Computed values

* tetragonal WZnAl2 (I-4m2): r2SCAN meta-GGA computed band gap 0.00 eV
* triclinic Fe2B2O5 (iron pyroborate) (P-1): PBEsol+DMFT at 600 K with no U on the anions, paramagnetic, at long wavelengths long-wavelength refractive index from DMFT 1.79
* Y2Ni3Rh (R-3m): r2SCAN meta-GGA net magnetic moment μ 0.00 μ_B/atom
* hexagonal YZnGe (P6_3/mmc), (10-14) face: r²SCAN+rVV10 surface formation energy 1.37 J/m^2
* trigonal Bi3Te2S (P-3m1): r²SCAN+rVV10 transport spin polarization (negative if minority spins dominate) 0.00 %, root mean square Fermi velocity 2.85 10⁵ m/s, ħω_p (minimum over directions) 0.07 eV, a-axis plasma frequency 0.39 eV, b-axis plasma energy ħω_p 0.39 eV, intraband plasma frequency for c-axis polarisation 0.07 eV
* CuAu-ordered GaAlAs2 (P-4m2): r²SCAN+rVV10 ΔEf -0.52 eV per atom
* tetragonal YHfSn (P4/nmm): r2SCAN meta-GGA atomic volume 25.8 A^3/atom
* orthorhombic Th2Au3Al4Si2 (Cmmm): Meep, on r²SCAN contrast for dense lines and spaces on the mask 93.0 %, mask-induced best-focus difference between two pitches 10.1 nm
* tetragonal La2SnTe (I4_1/amd): r2SCAN meta-GGA net magnetic moment μ 0.00 μ_B/atom
* monoclinic PbY2Te4 (P2/m), (001) face: r2SCAN meta-GGA (remark: may be polar) surface formation energy 0.58 J/m^2
* FeSi-type RuSi (P213): r2SCAN meta-GGA net magnetic moment μ 0.00 μ_B/atom
* Ga4GeSb2Te (I-42m): DD-r²SCANH with spin-orbit coupling computed band gap 0.66 eV
* cubic Sc2AgTl (Fm-3m), (211) face: r²SCAN+rVV10 work function 3.73 eV
* monoclinic Ca7W4O19 (C2/m): HSE06 hybrid DFT net magnetic moment μ 0.00 μ_B/atom
* monoclinic Mg3CdO4 (Cm): AMSET (on r²SCAN's bands) μn (photodiode) 113.3 cm²/Vs, photodiode hole mobility μh 3.4 cm²/Vs
* NiSO4 (Cmcm), temperature: 300: r²SCAN+U 4-phonon to total scattering rate ratio τ_4ph⁻¹/τ_tot⁻¹ for heat-carrying modes (phonon BTE, r2SCAN+U, 300 K) 7.6 %, phonon mean free path at 50% cumulative lattice thermal conductivity at 300 K (BTE, r2SCAN+U) 26.5 nm
* anhydrite (CaSO4) (Cmcm): r²SCAN, of the electrons alone, at long wavelengths birefringence δ 0.057, optical refractive index 1.608; vs experiment: size of the birefringence = 0.043 (anhydrite, single crystal, at 589 nm), refractive index = 1.575 (anhydrite, at 589 nm, single value)
* monoclinic Cu2CoSiO5 (C2/m): r²SCAN+U maximum phonon frequency ω_max at the Gamma point (no NAC) 964 cm-1, strength of the most intense infrared absorption line normalised to the summed strength of all lines 17 %, integrated molar absorption coefficient of the strongest IR line 873 km/mol per formula unit, summed intensity of all IR-active modes per unit volume 50.83 km/mol per Å³
* monoclinic Na5Zr2F13 (C2/m): r2SCAN meta-GGA ΔEf -3.59 eV per atom
* monoclinic NbV3O8 (Cm): r²SCAN+U (remark: without scattering by spins) BTE-calculated LTC along the a axis at 300 K using r2SCAN+U 5.28 W m⁻¹ K⁻¹, r2SCAN+U phonon thermal conductivity in the b direction at 300 K from the Boltzmann transport equation 8.60 W m⁻¹ K⁻¹, lattice thermal conductivity along the c axis at 300 K (BTE, r2SCAN+U) 5.46 W m⁻¹ K⁻¹, lattice thermal conductivity along the most conductive direction at 300 K (BTE, r2SCAN+U) 8.60 W m⁻¹ K⁻¹, orientation-averaged κph at 300 K with all elements monoisotopic (Boltzmann transport, r2SCAN with a Hubbard U correction) 6.48 W m⁻¹ K⁻¹
* ScInTe3 (R3m), temperature: 300: r²SCAN+rVV10 highest principal lattice thermal conductivity (LTC) at 300 K from an r2SCAN phonon BTE calculation 5.61 W m⁻¹ K⁻¹, average LTC at 300 K excluding isotope scattering, from r2SCAN Boltzmann transport calculations 4.24 W m⁻¹ K⁻¹, 4-phonon to total scattering rate ratio for heat-carrying modes (phonon BTE, r2SCAN, 300 K) 11.0 %, κ-weighted median phonon MFP (r2SCAN, BTE, 300 K) 39.2 nm, BTE-calculated LTC along the a axis at 300 K using r2SCAN 5.61 W m⁻¹ K⁻¹, lattice thermal conductivity along the b axis at 300 K (BTE, r2SCAN) 5.61 W m⁻¹ K⁻¹
* monoclinic Ta2V2C3 (C2/m): r2SCAN meta-GGA density 10.47 g/cm³, formation energy ΔEcp relative to the most competing phases 1 meV/atom, DOS(EF) 0.51 per eV per atom
* orthorhombic Cu2GeTeS2 (Imm2): Boltzmann equation in r²SCAN wave-like tunneling fraction of the lattice thermal conductivity at 300 K from the Boltzmann transport equation with r2SCAN 1.49 %, ratio of κL in the most conductive direction to that in the least conductive at 300 K (Boltzmann transport, r²SCAN) 1.39, minimum over directions of the lattice thermal conductivity κl at 300 K from r2SCAN Boltzmann transport 5.08 W m⁻¹ K⁻¹, mean fractional phonon linewidth ⟨Γ/ω⟩ at T = 300 K from r²SCAN 2.6 %, r2SCAN direction-averaged lattice thermal conductivity κL at 300 K 5.81 W m⁻¹ K⁻¹
* orthorhombic AgZnGaS3 (C222_1): r2SCAN meta-GGA bulk modulus B0 73 GPa
* trigonal LaPdSbO6 (P312): Boltzmann equation in r²SCAN wave-like tunneling fraction of the lattice thermal conductivity at 300 K from the Boltzmann transport equation with r2SCAN 1.64 %, ratio of κL in the most conductive direction to that in the least conductive at 300 K (Boltzmann transport, r²SCAN) 1.41, minimum over directions of the lattice thermal conductivity κl at 300 K from r2SCAN Boltzmann transport 7.09 W m⁻¹ K⁻¹, mean ratio of phonon line width to phonon frequency at 300 K (DFT-BTE, r2SCAN) 0.85 %, r2SCAN direction-averaged lattice thermal conductivity κL at 300 K 9.02 W m⁻¹ K⁻¹
* orthorhombic MnHf8Te6 (Pmmn): r2SCAN meta-GGA ΔEf -0.68 eV per atom
* tetragonal HfNi4As2 (P4_2/mnm): r2SCAN meta-GGA atomic volume 13.0 A^3/atom
* tetragonal Ga2GeTe (I-42d): Boltzmann equation in r²SCAN wave-like tunneling fraction of the lattice thermal conductivity at 300 K from the Boltzmann transport equation with r2SCAN 2.00 %, ratio of κL in the most conductive direction to that in the least conductive at 300 K (Boltzmann transport, r²SCAN) 1.10, minimum over directions of the lattice thermal conductivity κl at 300 K from r2SCAN Boltzmann transport 9.20 W m⁻¹ K⁻¹, mean ratio of phonon line width to phonon frequency at 300 K (DFT-BTE, r2SCAN) 0.90 %, r2SCAN direction-averaged lattice thermal conductivity κL at 300 K 9.8 W m⁻¹ K⁻¹
* tetragonal Fe4Pt5 (I4/mmm): r2SCAN meta-GGA (remark: the magnetic order is undecided) maximum local moment m_max 3.34 μ_B, volume magnetization μ0M 1.36 T, magnitude of the spin polarisation P at the Fermi energy 52 %, energy gain of the FM state over the most stable alternative spin configuration 2 meV per magnetic atom
* Zn5Se4S (R3m): r2SCAN meta-GGA atomic volume 22.1 A^3/atom
* tetragonal Ti2NbPd (P4/mmm): r²SCAN+rVV10 bulk modulus B0 157 GPa
* rhombohedral Nb4CN3 (R-3m): r²SCAN, with independent particles extinction coefficient k of the film at 248 nm 1.64, optical constant n of the film at a wavelength of 248 nm 2.69